Simulation summary

## RbAg3Au2 (space group P6/mmm, hexagonal)
r²SCAN results
shear modulus: 26 GPa
Young's modulus: 68 GPa

## TlSbO2 (space group C2/c, monoclinic)
r²SCAN results
shear modulus: 12 GPa
Young's modulus: 29 GPa